DFT results

| crystal | system | functional | remark | net charge on the attacked La by Bader partitioning [e] | atoms-in-molecules (AIM) net charge of the leaving oxygen [e] | Bader effective charge of the Br atom originating from the molecule [e] | Bader effective charge of the H atom that undergoes transfer [e] |
|---|---|---|---|---|---|---|---|
| vitreous LaAlO₃ | reaction La-O + HBr → La-Br + H-O of one molecule with one La-O bond, at one 2.67 Å bond picked as typical, with the attacked La bonded to 7 O, and the leaving O to 1 Al and 3 La at angles of 100°, 102° and 103° to the bond, in the product | r2SCAN+rVV10 | a learned potential made the glass; other bonds change too; the molecule falls apart with no barrier | 2.13 | -1.49 | -0.74 | 0.63 |